First-principles data

At the DFT-PBEsol level, Mo substituting for Lu in M'-LuTaO4 (P2/c) (1 in 4) shows a total spin magnetic moment of the cell of 2.999 μB and a highest spin magnetic moment among all atomic sites of 2.288 μB.

At the vdW-DF2 level, the neutral point defect V_K (8-fold site) in K4MnBr6 (R-3c, No. 167) (calculated in a cell of 44 atoms) shows a total spin magnetic moment of the cell of 19 μB and a highest spin magnetic moment among all atomic sites of 4.247 μB.

At the DFT-PBEsol level, the neutral point defect V_Y in Cs2LiYI6 (Fm-3m, No. 225) (calculated in a cell of 40 atoms) (remark: doubtful: the moment doesn't fit the electron count, so bands are partly filled on this k-mesh) shows a total spin magnetic moment of the cell of 0.566 μB and a highest spin magnetic moment among all atomic sites of 0.035 μB.

According to LDA+U, the neutral point defect Rb_i in Rb2LiVO4 (Cmc21, No. 36) (calculated in a cell of 32 atoms) has a total spin magnetic moment of the cell of 1 μB and a highest spin magnetic moment among all atomic sites of 0.894 μB.

According to DFT-PBEsol, the point defect Bi_Ni in Mg3NiO4 (Pm-3m, No. 221) (1-in-8 replacement) has a total spin magnetic moment of the cell of 1.096 μB and a highest spin magnetic moment among all atomic sites of 1.252 μB.

According to LAK, the point defect Zn_Li in cubic Li2S (1-in-32 replacement) (remark: doubtful: the moment doesn't fit the electron count, so bands are partly filled on this k-mesh) has a total spin magnetic moment of the cell of 0.778 μB and a highest spin magnetic moment among all atomic sites of 0.128 μB.

At the DFT-PBEsol level, the point defect S_Br (next to 2 Tl) in Cs2Tl3Br5 (C2/m, No. 12) (1-in-15 replacement) shows a total spin magnetic moment of the cell of 1 μB and a highest spin magnetic moment among all atomic sites of 0.351 μB.

At the vdW-DF-C09 level, the point defect Sn_Fe (site 1 of 2) in FeCl3 (P1, No. 1) (1-in-8 replacement) shows a total spin magnetic moment of the cell of 4 μB and a highest spin magnetic moment among all atomic sites of 3.614 μB.

At the DFT-PBEsol level, Co substituting for Mg in wurtzite MgSe (P63mc) (1 in 24) shows a total spin magnetic moment of the cell of 3 μB and a highest spin magnetic moment among all atomic sites of 2.252 μB.

At the HISS level, In7FeSe8 (Cm, No. 8) (dopants far apart) shows a total spin magnetic moment of the cell of 8 μB and a highest spin magnetic moment among all atomic sites of 3.730 μB.

At the DFT-PBEsol level, the neutral point defect V_Cd (site 3 of 3) in Cd3ZnSe2Te2 (Pm, No. 6) (calculated in a cell of 32 atoms) (remark: doubtful: the moment doesn't fit the electron count, so bands are partly filled on this k-mesh) shows a total spin magnetic moment of the cell of 0.584 μB and a highest spin magnetic moment among all atomic sites of 0.086 μB.

At the DFT-PBEsol level, the neutral point defect Cd_Te (next to 4 Cd) in ordered Cd0.5Zn0.5Te (P-4m2, No. 115) (calculated in a cell of 32 atoms) (remark: doubtful: the cell isn't fully relaxed) shows a total spin magnetic moment of the cell of 0.772 μB and a highest spin magnetic moment among all atomic sites of 0.079 μB.

According to DFT-PBEsol, the neutral point defect V_Rb in CsRbTe (P4/nmm, No. 129) (calculated in a cell of 24 atoms) has a total spin magnetic moment of the cell of 1 μB and a highest spin magnetic moment among all atomic sites of 0.147 μB.

According to DFT-r2SCAN, Br substituting for Se (site 1 of 3) in La3CuSnSe7 (P63) (1 in 14) has a total spin magnetic moment of the cell of 1 μB and a highest spin magnetic moment among all atomic sites of 0.207 μB.

At the WC level, Y substituting for Ca in CaTiF6 (C2/m) (1 in 4) shows a total spin magnetic moment of the cell of 1 μB and a highest spin magnetic moment among all atomic sites of 0.308 μB.

At the DFT-PBEsol level, the point defect P_S in Cd3SSe2 (Cc, No. 9) (1-in-6 replacement) (remark: doubtful) shows a total spin magnetic moment of the cell of 0.213 μB and a highest spin magnetic moment among all atomic sites of 0.052 μB.

At the r2SCAN+rVV10 level, a neutral Se-on-Fe antisite in FeSeO3F (P21/c) (48-atom cell) (remark: not the ground state) shows a total spin magnetic moment of the cell of 34 μB and a highest spin magnetic moment among all atomic sites of 4.041 μB.

According to DFT-r2SCAN, the neutral point defect Vac_O (site 3 of 5) in Ca2VMnO7 (Cm, No. 8) (calculated in a cell of 33 atoms) has a total spin magnetic moment of the cell of 8 μB and a highest spin magnetic moment among all atomic sites of 2.364 μB.

According to DFT (LDA), the neutral point defect V_Na in Na2H4AlO4Cl (P4/nmm, No. 129) (calculated in a cell of 48 atoms) has a total spin magnetic moment of the cell of 1 μB and a highest spin magnetic moment among all atomic sites of 0.152 μB.

At the DFT-r2SCAN level, Ti substituting for V (site 1 of 2) in BaV2O6 (C222) (1 in 6) shows a total spin magnetic moment of the cell of 1 μB and a highest spin magnetic moment among all atomic sites of 0.467 μB.

At the DFT (LDA) level, Nb substituting for Hf in Zn2HfO4 (Pbam) (1 in 4) shows a total spin magnetic moment of the cell of 0.938 μB and a highest spin magnetic moment among all atomic sites of 0.707 μB.

According to PBEsol+D3(BJ), the point defect Bi_S (site 1 of 2) in Cu2CdSiS3Te (Cm, No. 8) (1-in-12 replacement) (remark: doubtful) has a total spin magnetic moment of the cell of 0.001 μB and a highest spin magnetic moment among all atomic sites of 0.000 μB.

At the DFT-PBEsol level, the point defect Ce_Ca in brownmillerite-type Ca2Al2O5 (1-in-8 replacement) shows a total spin magnetic moment of the cell of 1.926 μB and a highest spin magnetic moment among all atomic sites of 0.995 μB.

According to DD-r2SCANH, the point defect Ag_Mg in wolframite-type MgMoO4 (P2/c, No. 13) (1-in-4 replacement) has a total spin magnetic moment of the cell of 1 μB and a highest spin magnetic moment among all atomic sites of 0.562 μB.